Calculated properties

Ir grain-boundary diffusion in fcc Rh along the Σ5 (210)[001] symmetric tilt boundary was studied in DFT (PBEsol) (remark: the same calculation in r2SCAN missed its lab check), where its energy of the substitutional Ir above the most stable state of Ir there equals 0.00 eV, its energy of the pair of substitutional Ir and a vacancy on Rh sites above the most stable state of Ir there equals 1.24 eV and its energy of the Ir interstitial or interstitialcy above the most stable state of Ir there equals 1.26 eV.